* AgScTe$_2$ (P-42$_1$m), neutral $\mathrm{V_{Ag}}$ center, 32-site supercell: r²SCAN mean outward displacement of first-shell atoms from the defect site -0.128 Å, largest host-atom relaxation distance 0.207 Å